Computed values

We ran PBEsol+U on Co substituting for Fe in Ca2LaFeO6 (space group R-3) (1 in 4) (remark: not the ground state) and found that its net magnetic moment of the simulation cell (spin only) is 11 μB and its maximum spin magnetic moment on a single atom is 2.852 μB.
When an iridium-on-magnesium substitution in akimotoite (MgSiO3) (space group R-3, rhombohedral) (1 in 14) is calculated with r2SCAN meta-GGA, the net magnetic moment of the simulation cell (spin only) is 1 μB.
When Pd substituting for Pt in RhPt2ZnO6 (space group Cmmm) (1 in 6) is calculated with vdW-DF-cx (remark: doubtful: the k-mesh, or the interpolation on it, may be too coarse), the net magnetic moment of the simulation cell (spin only) is 0.885 μB and the maximum spin magnetic moment on a single atom is 0.263 μB.
When an aluminum-on-manganese substitution in tetragonal Mn2K2RbF7 (space group I4/mmm, tetragonal) (1 in 4) is calculated with r2SCAN meta-GGA (remark: not the ground state; doubtful: the moment doesn't fit the electron count, so bands are partly filled on this k-mesh), the net magnetic moment of the simulation cell (spin only) is 14.59 μB and the maximum spin magnetic moment on a single atom is 4.379 μB.
We ran DFT (PBEsol) on a nitrogen-on-oxygen substitution (site 3 of 4) in monoclinic Ti2ScYO7 (space group C2, monoclinic) (14.3% N) and found that its net magnetic moment of the simulation cell (spin only) is 1 μB and its maximum spin magnetic moment on a single atom is 0.507 μB.
When a mercury-on-silver substitution (site 1 of 3) in triclinic Ag3CsF6 (space group P1, triclinic) (1 in 9) is calculated with r2SCAN+D3(BJ), the net magnetic moment of the simulation cell (spin only) is 1 μB and the maximum spin magnetic moment on a single atom is 0.451 μB.
We ran vdW-DF-cx on a lutetium-on-calcium substitution in davemaoite (CaSiO3) (space group Pm-3m, cubic) (1 in 8) (remark: doubtful) and found that its net magnetic moment of the simulation cell (spin only) is 0.160 μB and its maximum spin magnetic moment on a single atom is 0.011 μB.
When Bi substituting for S (site 1 of 4) in CdHgSSe (space group Cm) (1 in 8) is calculated with SOGGA (remark: doubtful), the net magnetic moment of the simulation cell (spin only) is 0.223 μB and the maximum spin magnetic moment on a single atom is 0.056 μB.
We ran DFT (PBEsol) on a neutral C-on-Au antisite in KAuC2 (space group P4/mmm) (32-atom cell) and found that its net magnetic moment of the simulation cell (spin only) is 1 μB and its maximum spin magnetic moment on a single atom is 0.151 μB.
When a neutral Cu-on-Ce antisite in CeCu2In (space group Fm-3m) (32-atom cell) is calculated with DFT (PBEsol) (remark: doubtful), the net magnetic moment of the simulation cell (spin only) is 2.976 μB.
We ran r2SCAN meta-GGA on a cobalt-on-zinc substitution (site 2 of 3) in wadsleyite-type Zn2SiO4 (1 in 8) and found that its net magnetic moment of the simulation cell (spin only) is 3.001 μB and its maximum spin magnetic moment on a single atom is 2.690 μB.
We ran r2SCAN+D3(BJ)-ATM on an oxygen-on-fluorine substitution in trigonal PtAgRbF6 (space group P312, trigonal) (5.56% O) and found that its net magnetic moment of the simulation cell (spin only) is 1 μB and its maximum spin magnetic moment on a single atom is 0.460 μB.
We ran optB86b-vdW on a neutral nitrogen vacancy defect (site 5 of 5) in monoclinic Ga2B3N5 (space group Cm, monoclinic) (30-atom cell) (remark: doubtful: the moment doesn't fit the electron count, so bands are partly filled on this k-mesh) and found that its net magnetic moment of the simulation cell (spin only) is 0.509 μB and its maximum spin magnetic moment on a single atom is 0.069 μB.
When In substituting for Ge in Sr2GeO4 (space group Fddd) (1 in 4) is calculated with r2SCAN+rVV10, the net magnetic moment of the simulation cell (spin only) is 1 μB and the maximum spin magnetic moment on a single atom is 0.198 μB.
When a neutral iridium vacancy defect in rhombohedral IrLiNa2Cl6 (space group R3, rhombohedral) (40-atom cell) is calculated with TM, the net magnetic moment of the simulation cell (spin only) is 3 μB and the maximum spin magnetic moment on a single atom is 0.499 μB.
We ran r2SCAN+D3(BJ) on a neutral Ti vacancy in TiBr2I (space group Ama2) (32-atom cell) (remark: doubtful) and found that its net magnetic moment of the simulation cell (spin only) is 0.562 μB.
We ran MGGAC on a rhodium-on-strontium substitution in tetragonal SnSr2O4 (space group P42/ncm, tetragonal) (1 in 8) and found that its net magnetic moment of the simulation cell (spin only) is 1 μB and its maximum spin magnetic moment on a single atom is 0.836 μB.
We ran r2SCAN meta-GGA on Ti substituting for In (site 2 of 3) in In3Ga5P7Sb (space group Pm) (1 in 6) and found that its net magnetic moment of the simulation cell (spin only) is 0.997 μB and its maximum spin magnetic moment on a single atom is 0.791 μB.
We ran TASK on a neutral Al vacancy (site 4 of 4) in Ga2Al4N3P3 (space group Cm) (48-atom cell) (remark: doubtful) and found that its net magnetic moment of the simulation cell (spin only) is 0.333 μB and its maximum spin magnetic moment on a single atom is 0.036 μB.
When an indium-on-titanium substitution (site 1 of 2) in trigonal Ti2HfSiC4 (space group P3m1, trigonal) (1 in 8) is calculated with DFT (PBEsol) (remark: doubtful: the moment doesn't fit the electron count, so bands are partly filled on this k-mesh), the net magnetic moment of the simulation cell (spin only) is 0.622 μB and the maximum spin magnetic moment on a single atom is 0.070 μB.
We ran r2SCAN+D3(BJ) on a bismuth-on-titanium substitution in ilmenite-type TiMgO3 (1 in 8) and found that its net magnetic moment of the simulation cell (spin only) is 1 μB and its maximum spin magnetic moment on a single atom is 0.171 μB.
When Ir substituting for Nb in Sr2AlNbO6 (space group Fm-3m) (1 in 4) is calculated with DFT (PBEsol), the net magnetic moment of the simulation cell (spin only) is 2 μB.
When an indium-on-nickel substitution (6-fold site) in hexagonal Mo3Ni2O8 (space group P63mc, hexagonal) (1 in 4) is calculated with r2SCAN meta-GGA, the net magnetic moment of the simulation cell (spin only) is 5 μB and the maximum spin magnetic moment on a single atom is 1.657 μB.
When Zr substituting for V in V2CrB6 (space group P6/mmm) (1 in 12) is calculated with r2SCAN meta-GGA (remark: doubtful), the net magnetic moment of the simulation cell (spin only) is 9.464 μB.
We ran r2SCAN+D3(BJ) on Zr substituting for In (site 2 of 3) in Ag3CuIn4Te8 (space group P-4) (1 in 8) and found that its net magnetic moment of the simulation cell (spin only) is 1 μB and its maximum spin magnetic moment on a single atom is 0.571 μB.
When a neutral hydrogen vacancy defect (site 1 of 2) in orthorhombic Rb2H2SeO2Cl4 (space group Cmc21, orthorhombic) (44-atom cell) is calculated with DFT (PBEsol), the net magnetic moment of the simulation cell (spin only) is 1 μB and the maximum spin magnetic moment on a single atom is 0.298 μB.
When a neutral iodine vacancy defect in trigonal MnTlSbI6 (space group P312, trigonal) (27-atom cell) is calculated with HSE06+SOC (remark: doubtful), the net magnetic moment of the simulation cell (spin only) is 15.97 μB.
When Sc substituting for W in triclinic CuWO4 (space group P-1) (1 in 4) is calculated with HSE06 hybrid DFT (remark: not the ground state; doubtful: two programs disagree under PBEsol), the net magnetic moment of the simulation cell (spin only) is 3 μB.
When a bismuth-on-manganese substitution in cubic MnK2H6 (space group Fm-3m, cubic) (1 in 4) is calculated with LAK (remark: doubtful: the run may have ended in a false, metastable or unconverged electronic or spin state), the net magnetic moment of the simulation cell (spin only) is 10 μB.
When a platinum-on-nickel substitution in monoclinic WNiCa2O6 (space group P21/c, monoclinic) (1 in 4) is calculated with DFT (PBEsol) (remark: doubtful: the moment doesn't fit the electron count, so bands are partly filled on this k-mesh), the net magnetic moment of the simulation cell (spin only) is 4.741 μB and the maximum spin magnetic moment on a single atom is 1.465 μB.
When Mn substituting for Ru in LaYRu4 (space group F-43m) (1 in 16) is calculated with HSE12s (remark: doubtful), the net magnetic moment of the simulation cell (spin only) is 6.279 μB.
When a selenium-on-chlorine substitution in trigonal PuCs2Cl6 (space group P-3m1, trigonal) (1 in 18) is calculated with PBEsol+U (remark: doubtful), the net magnetic moment of the simulation cell (spin only) is 11 μB and the maximum spin magnetic moment on a single atom is 4.107 μB.